DFT results

r2SCAN run on (112)-oriented tetragonal HfCuGe2 surface in P4/nmm (remark: on (112), C next to Hf, O to Cu and Hf) finished: energy of CO2's fragments side by side in r2SCAN = -1.51 eV
r2SCAN run on (001)-oriented tetragonal SrCu9Si4 surface in I4/mcm (remark: on (001), C next to Cu, O to Cu, Si and Sr) finished: energy of CO2's fragments side by side in r2SCAN = -1.07 eV
r2SCAN run on (114)-oriented tetragonal CuGa3As2Te2 surface in P-4m2 (remark: on (114), C next to Ga, O to As and Ga) finished: energy of CO2's fragments side by side in r2SCAN = 1.25 eV
r2SCAN run on (111)-oriented tetragonal NiRhAs surface in P4/nmm (remark: on (111), C next to Rh, O to Ni and Rh) finished: energy of CO2's fragments side by side in r2SCAN = -0.18 eV
r2SCAN run on (001)-oriented orthorhombic Sm4RhCu3 surface in Pmm2 (remark: on the first side of (001), nearest to Cu) finished: energy of CO2's fragments side by side in r2SCAN = -3.42 eV
r2SCAN run on (110)-oriented cubic In17Sn12 surface in I-43m (remark: on (110), nearest to In) finished: energy of CO2's fragments side by side in r2SCAN = 1.06 eV
r2SCAN run on (111)-oriented tetragonal PrIn2Sn surface in P4/mmm (remark: on (111), C nearest to In, O to In and Pr) finished: energy of CO2's fragments side by side in r2SCAN = 0.13 eV
r2SCAN run on Pt3SnBi5 in P31m, (0001) surface (remark: on the Sn side of (0001), C nearest to Bi, O to Bi and Sn) finished: energy of CO2's fragments side by side in r2SCAN = 2.06 eV
r2SCAN run on Sn3Se4 in R-3m, (0001) surface (remark: on (0001), C nearest to Se, O to Se and Sn) finished: energy of CO2's fragments side by side in r2SCAN = 2.76 eV
r2SCAN run on AuGa in Pnma, (011) surface (remark: on (011), nearest to Ga) finished: energy of CO2's fragments side by side in r2SCAN = 0.94 eV
r2SCAN run on Cu15Si4 in I-43d, (111) surface (remark: on the Cu side of (111), C next to Cu, O to Cu and Si) finished: energy of CO2's fragments side by side in r2SCAN = -0.37 eV
r2SCAN run on (102)-oriented tetragonal BeCdSn2As4 surface in I-42m (remark: on (102), C nearest to Sn, O to As and Be) finished: energy of CO2's fragments side by side in r2SCAN = 0.45 eV